DFT results

At the r2SCAN level, Br1 H1 O1 Sr1(112̄0) surface (space group P6₃mc, hexagonal) (4.1 Å thick film) shows an electron affinity (EA) of 1.60 eV.

According to HISS, Bi1 Cs1 Ga1 H1(112̄0) surface (space group P3m1, trigonal) (11.3 Å thick film) has an electron affinity (EA) of 2.27 eV.

According to r²SCAN+D3(BJ), a sheet of ZrPt2Se5Te (space group Cm) (1 layer) (remark: doubtful) has an electron affinity (EA) of 4.49 eV.

According to vdW-DF3-opt2, the (110) surface of AlNbO4 (space group C2/c) (8.6 Å film) has an electron affinity (EA) of 4.36 eV.

At the LDA level, Ag1 Ba1 Bi1 Sr1(1 1 0) surface (space group F4̄3m, cubic) (11.5 Å thick film) shows an electron affinity (EA) of 3.13 eV.

According to PBEsol, Au2 Ba1 S4 Sn1(0 1 0) surface (space group I222, orthorhombic) (7.7 Å thick film) has an electron affinity (EA) of 4.13 eV.

According to r2SCAN, As1 Sb1 Y2(112̄0) surface (space group P6₃/mmc, hexagonal) (6.2 Å thick film) has an electron affinity (EA) of 3.84 eV.

At the HISS+SOC level, N2 W1(101̄1) surface (space group P6₄22, hexagonal) (11.9 Å thick film) shows an electron affinity (EA) of 4.61 eV.

According to PBEsol+D3(BJ), a sheet of SrS2O6 (space group R3) (4 layers) has an electron affinity (EA) of 2.29 eV.

According to PBEsol+D3, Cd3 Hg1 S5 Zn1(112̄0) surface (space group R3m, rhombohedral) (8.1 Å thick film) has an electron affinity (EA) of 4.07 eV.

At the HLE16 level, As1 Cu1 O4 Pb1(0 0 1) surface (space group P1̄, triclinic) (15.0 Å thick film) shows an electron affinity (EA) of 5.57 eV.

At the HSE06 level, the (001) surface of Pb2PdCl6 (space group P21/c) (8.1 Å film) shows an electron affinity (EA) of 4.35 eV.